First-principles data

O vacancy near the amorphous HfO2/amorphous InGaZn4O7 interface, 4.0 Å into the amorphous InGaZn4O7 from interface 2, at a site bonded to 1 Ga + 2 Zn | HISS (remark: one site in one model; a metastable level in HSE06; the glass itself may hold the carrier; the same calculation in HSE06 missed its lab check) | transition level above valence band of amorphous InGaZn4O7 (+1/0) 2.75 eV
Sn on Zn's site with added H near the interface of amorphous Al2O3 on amorphous InGaZn4O7, 6.8 Å into the amorphous InGaZn4O7 from interface 1 | DFT-HSE06 (remark: one site in one model; a metastable level; the glass itself may hold the carrier; this method missed its lab check) | transition level above valence band of amorphous InGaZn4O7 (+2/+1) 1.75 eV